Pd2AgSn [P4/mmm] by r2SCAN+SOC -> volume 16.9 Å³ per atom
CaAlCuS3 [Cmcm] by DFT (PBEsol) (remark: doubtful) -> hole effective mass mh* harmonically averaged over directions 0.851 m_0
Mn5Ni6Al [Immm] by DFT (r2SCAN) -> formation energy per atom -0.36 eV/atom
Zr2Si5C7 [R3m] by DFT (r2SCAN) -> formation energy per atom -0.17 eV/atom
HfRu4Zn2Ge [P4/mmm] by DFT-LDA (remark: doubtful: it includes the strain energy of another functional's geometry) -> formation energy per atom -0.27 eV/atom
ordered GaTe0.5S0.5 [R3m], [1-100] axis strained uniaxially by -2% by r2SCAN+D3(BJ) -> electron band mass 0.20 m_0
V5RuGe2 [P-4m2], [100] axis strained uniaxially by -1.6% by r2SCAN+SOC -> N(E) within ~0.2 eV of EF 0.516 states/eV per atom, strain energy 3.605 meV per atom, σ (uniaxial, tension positive) -5.584 GPa
Rh3PtAl4 [Pmmm] by SevenNet-0 (machine-learned potential) (remark: doubtful: it relaxed to a cell whose proportions differ from the given one's by over 8%) -> volume 13.8 Å³ per atom
Sr3N2 [C2/m], [100] axis strained uniaxially by -3% by DFT (PBEsol) -> hole effective mass mh* harmonically averaged over directions 1.451 m_0, strain energy 2.116 meV per atom, σ (uniaxial, tension positive) -1.081 GPa
Ba2ZnN2 [I4/mmm] by rSCAN -> calculated Eg 0.73 eV
SnCd3SeTe3 [Amm2] by DFT (r2SCAN) -> volume 32.9 Å³ per atom
V2Pd3Pt3 [Pmmm] by PBEsol+SOC -> calculated Eg 0.00 eV
Fe4PtPdNi2 [Cmmm], at a pressure of 5 GPa by DFT-LDA -> magnetization M 1.54 μ_B/atom
Mg2Ge2PSb3 [C2] by hybrid DFT (HSE06) -> unit cell dimension a 13.14 Å, lattice parameter b 6.308 Å, c 6.193 Å, density 4.275 g/cm3, mean NN distance 2.512 Å, angle β between the conventional lattice vectors a and c 116.7 degrees
CrPt [Pmma] by PET-OMat-S (machine-learned potential) (remark: not the ground state) -> min. optical phonon freq. at Γ (imag. as negative) 88.14 1/cm
ZrSnS4 [C2/m] by r2SCAN+D3(BJ) -> density 4.058 g/cm3, mean NN distance 2.555 Å, unit cell dimension a 13.33 Å, lattice parameter b 3.654 Å, c 6.410 Å, angle β between the conventional lattice vectors a and c 117.5 degrees